Simulation summary

4H-SiC, substitutional Fe impurity at the Si site, 4H polytype, charge +2, spin 1, on the hexagonal site of Si, about C3v symmetry, nucleus: C with 4 Si at 1.88 to 1.90 Å, 4.74 Å from the atom with the most spin, mean of 6 alike | PBEsol on HSE06 geometries (remark: may be spin-contaminated) | isotropic ¹³C hyperfine coupling constant 0.58 MHz | dipolar ¹³C hyperfine coupling constant T (A∥ = a_iso + 2T) -0.19 MHz | spin-up minus spin-down electron count in the atom's Voronoi cell -0.006 electrons